Calculated properties

pristine Mo(110) compared to a-SiO2 with a surface OH density of 4.1 per nm², initial uptake of bis(tert-butylimido)bis(dimethylamido)molybdenum after the inhibitor acetylacetone (enol) (100 Pa; a full layer wherever it stays), precursor gas at 10 Pa by transition-state theory on rev-vdW-DF2//r2SCAN+rVV10 (no better than guessing on published processes) (remark: this method missed its lab check on sticking probabilities; first steps on ideal surfaces, not a film's selectivity; one patch of a glass that a learned potential made; the slab has a lower form; this approach missed its lab check on selectivity; uptake on Mo(110) may be too low; uptake on SiO2 may be too high) -> log10 of the uptake rate on Mo(110) over that on SiO2 (150 °C) -57.7, log10 of the uptake rate on Mo(110) over that on SiO2 (250 °C) -48.6, log10 of the uptake rate on Mo(110) over that on SiO2 (350 °C) -42.4
Cu2O(100) with a bridging OH density of 5.6 nm⁻², as a model of the native oxide on Cu, full inhibitor layer of acetylacetone (enol) (bound by Hacac + OH* → C5H7O2* + H2O), supercell area 1.43 nm², surface density 2.8 molecules per nm² by r2SCAN+rVV10 -> diameter of the widest opening once the most weakly held molecule is removed 3.9 Å, fraction of the surface covered by the molecules' van der Waals spheres 0.83, diameter of the widest opening 1.3 Å, mean height of the molecules' top atoms above the surface 4.2 Å
clean (110) surface of tungsten, tetrakis(dimethylamido)hafnium adsorbed, 1.13 nm² of surface per supercell by RPBE//r2SCAN+rVV10 (remark: not checked against measurements) -> molecular adsorption energy (negative if bound) -0.20 eV
amorphous InGaZnO_x (In/Ga/Zn molar ratio 1/1/2), In atom (neighbours O at 2.04, 2.09, 2.12, 2.14 and 2.31 Å; nearest metal Zn at 2.92 Å; 4.61 Å from the defect) at an O vacancy (charge +1; the missing O was bonded to 2 Ga and 1 Zn; nearest metals Ga at 1.7 Å, Ga at 2.2 Å, Ga at 3.1 Å, Zn at 3.3 Å and Zn at 3.4 Å) by DFT-r2SCAN (remark: a learned potential made the glass; this form is never the stable one in HSE06) -> net s spin on the atom (in its PAW sphere) 0.006 electrons, net p spin on the atom (in its PAW sphere) 0.002 electrons, net d spin on the atom (in its PAW sphere) 0.001 electrons
TaP in I41md, free-standing 1.14 nm thick (001) film, 8 atomic layers, unlike faces with the top one Ta-terminated, 300 K, current along the more conductive in-plane <100> axis by PBEsol on rescaled r2SCAN geometries (remark: not checked against measurements; functionals differ widely on its moments) -> ballistic conductance per width 10.3 G₀/nm, ballistic conductance per cross-sectional area 0.703 ×10¹⁵ S/m², ratio to the bulk's ballistic conductance per area 13.8, ratio to the bulk's conductivity (at the same constant relaxation time) 8.84
Ru(PhEt)(chd) adsorbed on Ru(0001), PhEt: ethylbenzene, chd: 1,3-cyclohexadiene by optB88-vdW//rev-vdW-DF2 (remark: the same calculation in rev-vdW-DF2 missed its lab check on binding energies) -> harmonic free energy of adsorption at 10 Pa (200 °C) -0.51 eV, harmonic free energy of adsorption at 10 Pa (300 °C) -0.22 eV, harmonic free energy of adsorption at 10 Pa (400 °C) 0.07 eV
a-InGaZnO4 obtained at a quenching rate of 270 K ps⁻¹, Zn atom (bonded to 4 O at 1.91 to 1.95 Å), defect-free, melt-quenched sample 3 by DFT-r2SCAN (remark: such values missed their lab check; a learned potential made the glass) -> quadrupole coupling C_Q of ⁶⁷Zn 13.0 MHz, field-gradient asymmetry η 0.45
single S dopant replacing a host atom 2.3 Å under the Pd(111) surface, S displaced from the lattice site after relaxation by r2SCAN+rVV10 on rescaled rev-vdW-DF2 geometries (remark: the same calculation in rev-vdW-DF2 missed its lab check on pure metals) -> substitution energy (S taken from gaseous H2S minus H2, Pd returned to solid Pd) -0.24 eV, segregation energy (from the like site 4.5 Å deep, negative if this site is favored) -0.23 eV
wurtzite Al0.75Sc0.25N with B on 8.33% of the cation sites, (0001) film at +1% biaxial strain, one quasi-random Al32Sc12B4N48 cell, uniform polarization reversal through the layered hexagonal structure by HSE06 on r2SCAN+rVV10 geometries -> calculated band gap (at the transition state) 2.91 eV
isolated neutral Na–W atom pair, lowest electronic state obtained, classical binary collision, repulsive part of the potential only, energy in the centre-of-mass frame by scalar-relativistic LDA (remark: not checked against measurements) -> momentum-transfer cross section (at 100 eV) 3.57 Å², momentum-transfer cross section (at 300 eV) 2.09 Å², momentum-transfer cross section (at 1000 eV) 1.08 Å², momentum-transfer cross section (at 3000 eV) 0.546 Å²
Si(100)-(2×1), with one F on each dimer atom, one impact of a neutral 15 eV Ar atom, incident along the normal, aimed at a point 0.1 Å from the highest atom, which is F, on a line that passes 0.11 Å from F 1.5 Å above the top and 0.60 Å from Si at the top, slab at 0 K by r2SCAN molecular dynamics (remark: the total energy wasn't well conserved; one trajectory, not a mean) -> kinetic energy of the atoms that stay (at the run's end, after 535 fs) 3.39 eV, gain in potential energy (at the run's end, after 535 fs) 6.70 eV, energy carried off by the damping that stands for the surrounding solid (at the run's end, after 535 fs) 4.84 eV
isolated neutral K–Hg atom pair, lowest electronic state obtained, classical binary collision, repulsive part of the potential only, energy in the centre-of-mass frame by scalar-relativistic CCSD(T) (remark: not checked against measurements; less sure, as one determinant describes the pair poorly) -> momentum-transfer cross section (at 3000 eV) 0.805 Å²
m-zirconium dioxide, v_{O} defect, charge -1, spin 1/2, on the O site with 4 Zr at a mean 2.21 Å, about C1 symmetry, nucleus: Zr with 6 O at 2.10 to 2.29 Å, with the most spin by r2SCAN on HSE06 geometries -> net spin on the atom (in its Voronoi cell) 0.273 electrons
the gas-phase reaction SiHBr3 → SiBr3 + H by a collision-limit estimate on ωB97M(2)//PBE0-D3(BJ) (remark: not checked against measurements) -> log10 of an upper bound on the high-pressure rate constant in s⁻¹ (200 °C) -24.2, log10 of an upper bound on the high-pressure rate constant in s⁻¹ (300 °C) -17.0, log10 of an upper bound on the high-pressure rate constant in s⁻¹ (400 °C) -12.0
(110)-oriented Mo surface carrying 50% of a monolayer of O in threefold hollows with 2×1 ordering, reaction HfCl4 → HfCl3* + Cl* (dissociative adsorption), slab model with a 1.12 nm² lateral cell by RPBE//r2SCAN+rVV10 (remark: r2SCAN+rVV10 missed its lab check on barriers; a higher saddle may lie on the way; other bonds change too) -> activation barrier (from the start of the path) 0.11 eV, transition-state energy (relative to the separated reactants) -0.20 eV, reverse barrier 0.03 eV
clean RuAl(110), C atom (bonded to 3 H and C; one of 4 alike) of intact adsorbed SiH3(NiPr2), surface concentration Γ = 1.00 nm⁻² by r2SCAN ΔSCF on r2SCAN+rVV10 geometries (remark: its lab check passed, but had no case like this; at best metastable, as a reacted form is lower; the hole is probably overscreened in this small cell) -> core-level C 1s binding energy (from the Fermi level, calibrated to one measured line) 284.86 eV